Computed values

Formula	System	Method	Remark	Result
SiH3SiH* dissociation to SiH3* and SiH* on the mixed Ni/Si termination of NiSi(010) (b < a < c setting)	-	harmonic transition-state theory on optB88-vdW//rev-vdW-DF2	the same calculation in rev-vdW-DF2 missed its lab check on barriers; a pose with a barely broken bond is lower; the saddle has no imaginary mode on a rigid slab; the saddle is mainly another motion than the bond's breaking	log₁₀(k_−1/s⁻¹), reverse step, per site with θ = 1 for each reacting adsorbate, T = 300 °C 8.1
the reaction Si2H6* → SiH3SiH2* + H* on Si-terminated tetragonal MoSi2(112) precovered with 7.3 O per nm²	1.24 nm² cell	harmonic transition-state theory on rev-vdW-DF2	this method missed its lab check on clean surfaces' barriers; the surface itself rearranges; the layer rearranges into a lower form than its reference; counts from the reactant's rearranged layer; may include a further rebuilding of the surface; a lower path may have been missed	log₁₀(k_−1/s⁻¹), reverse step, per site with θ = 1 for each reacting adsorbate, T = 300 °C 6.7
reaction Ir(C2H4)2(Cp)* → Ir(C2H4)(Cp)* + C2H4* on Si-terminated IrSi(011) (axes b < a < c)	-	harmonic transition-state theory on RPBE//rev-vdW-DF2	the saddle has no imaginary mode on a rigid slab	log₁₀(k_−1/s⁻¹), reverse step, per site with θ = 1 for each reacting adsorbate, T = 300 °C -0.1; log10 γ at 300 °C, γ = reaction probability per gas-surface collision -10.5
the reaction Si3H8* → SiH3SiH2SiH2* + H* on Si-terminated TaSi2(10-12) precovered with 11.8 Si per nm²	1.53 nm² cell	harmonic transition-state theory on RPBE//rev-vdW-DF2	-	log₁₀(k_−1/s⁻¹), reverse step, per site with θ = 1 for each reacting adsorbate, T = 300 °C -2.1; log10 γ at 300 °C, γ = reaction probability per gas-surface collision -12.5
the reaction Al(CH3CH(CH2)CH3)2(hfac)* → Al(CH3CH(CH2)CH3)(hfac)* + CH3CH(CH2)CH3* on Al/Cu-terminated θ-CuAl2(101)	hfac: hexafluoroacetylacetonate	harmonic transition-state theory on RPBE//rev-vdW-DF2	the barrier may be far too high, as the top wasn't joined to the reactant; no saddle, as the path falls straight to the products; further bonds break past the saddle	log₁₀(k_−1/s⁻¹), reverse step, per site with θ = 1 for each reacting adsorbate, T = 300 °C 2.9; log10 γ at 300 °C, γ = reaction probability per gas-surface collision -14.1
SiH4* + Cl* → SiH3* + HCl* over Ir(111) at an Cl precoverage of 7.8 per nm²	in-plane cell area 1.03 nm²	harmonic transition-state theory on rev-vdW-DF2	this method missed its lab check on clean surfaces' barriers; a bond is so stretched that an adsorbate may be little more than its pieces; the layer rearranges into a higher form than its reference, and a lower one may exist; an adsorbed state may be short-lived; the search may have missed a lower arrangement of the layer; only an estimate, as no saddle converged	log₁₀(k_−1/s⁻¹), reverse step, per site with θ = 1 for each reacting adsorbate, T = 300 °C 2.4
the reaction Al(CH3CH(CH2)CH3)(CH3)* → Al(CH3)* + CH3CH(CH2)CH3* on Al-terminated D023-ZrAl3(110)	-	harmonic transition-state theory on rev-vdW-DF2	this method missed its lab check on barriers; no saddle, as the path falls straight to the products	log₁₀(k_−1/s⁻¹), reverse step, per site with θ = 1 for each reacting adsorbate, T = 300 °C 10.6
splitting of adsorbed MoCl5 into adsorbed MoCl4 and one chlorine adatom on Si-terminated Mo3Si(110) with silicon predeposited at an areal density of 8.9 atoms/nm²	in-plane cell area 1.35 nm²	harmonic transition-state theory on RPBE//rev-vdW-DF2	further bonds break past the saddle	log₁₀(k_−1/s⁻¹), reverse step, per site with θ = 1 for each reacting adsorbate, T = 300 °C 5.6; log10 γ at 300 °C, γ = reaction probability per gas-surface collision 0.0
reaction TiCpCl3* + SiCl3* → TiCpCl2* + SiCl4* on Si/Ti-terminated Ti5Si3(0001)	-	harmonic transition-state theory on r2SCAN+rVV10//rev-vdW-DF2	the same calculation in rev-vdW-DF2 missed its lab check on barriers; run without spin, with rev-vdW-DF2's change with spin added; the program warned about an electronic state; an adsorbate's ring lies on the surface, and has nearly left its metal; close to its periodic image, so may depend on the cell's size; only an estimate, as no saddle converged	log₁₀(k_−1/s⁻¹), reverse step, per site with θ = 1 for each reacting adsorbate, T = 300 °C -5.2
the reaction SiHCl3* → SiHCl2* + Cl* on Ni-terminated δ-Ni2Si(100) (axes b < a < c) precovered with 5.7 Cl per nm²	1.05 nm² cell	harmonic transition-state theory on optB88-vdW//rev-vdW-DF2	the same calculation in rev-vdW-DF2 missed its lab check on clean surfaces' barriers; the layer rearranges into a higher form than its reference, and a lower one may exist; the barrier may be too high, as the path starts above the reactants' lowest state	log₁₀(k_−1/s⁻¹), reverse step, per site with θ = 1 for each reacting adsorbate, T = 300 °C 1.9
reaction Al(N(CH3)2)2(Cp)* → Al(N(CH3)2)2* + (Cp)* on Al/Cu-terminated η2-CuAl(001) (axes b < c < a)	-	harmonic transition-state theory on RPBE//rev-vdW-DF2	the barrier may be too low, as DFT didn't follow the whole path	log₁₀(k_−1/s⁻¹), reverse step, per site with θ = 1 for each reacting adsorbate, T = 300 °C 3.6; log10 γ at 300 °C, γ = reaction probability per gas-surface collision -3.4
decomposition of adsorbed SiClF3 to adsorbed SiClF2 and adsorbed F on silicon-terminated HfSi(210) (indexed with b < c < a)	-	harmonic transition-state theory on RPBE//rev-vdW-DF2	DFT didn't follow the whole path	log₁₀(k_−1/s⁻¹), reverse step, per site with θ = 1 for each reacting adsorbate, T = 300 °C -1.1; log10 γ at 300 °C, γ = reaction probability per gas-surface collision -9.0
surface reaction WF6(ads) + AlH2(ads) → WF5(ads) + AlH2F(ads) on W(110)	-	harmonic transition-state theory on r2SCAN+rVV10//rev-vdW-DF2	the same calculation in rev-vdW-DF2 missed its lab check on barriers; the path may rise further; only an estimate, as no saddle converged	log₁₀(k_−1/s⁻¹), reverse step, per site with θ = 1 for each reacting adsorbate, T = 300 °C -26.6
elementary step SiH3Cl* → SiH3* + Cl* on the Si termination of tetragonal WSi2(112) at 12.9 nm⁻² O precoverage	in-plane cell area 1.24 nm²	harmonic transition-state theory on rev-vdW-DF2	this method missed its lab check on clean surfaces' barriers; the surface itself rearranges; may include a further rebuilding of the surface	log₁₀(k_−1/s⁻¹), reverse step, per site with θ = 1 for each reacting adsorbate, T = 300 °C -4.7; log10(reaction probability per collision from the gas) at 300 °C, site blocking by the layer ignored -14.1
the reaction Ru(Me-amd)2(CO)2* → Ru(Me-amd)(CO)2* + Me-amd* on Ru(0001)	Me-amd: N,N'-dimethylacetamidinate	harmonic transition-state theory on RPBE//rev-vdW-DF2	a ligand is bound by another atom than usual; DFT didn't follow the whole path	log₁₀(k_−1/s⁻¹), reverse step, per site with θ = 1 for each reacting adsorbate, T = 300 °C 5.2
reaction Mo(C6H6)2* → Mo(cyclo[CCHCHCHCHCH])(C6H6)* + H* on Mo(110)	-	harmonic transition-state theory on rev-vdW-DF2	this method missed its lab check on barriers; an adsorbate's ring lies on the surface, and has nearly left its metal	log₁₀(k_−1/s⁻¹), reverse step, per site with θ = 1 for each reacting adsorbate, T = 300 °C -23.5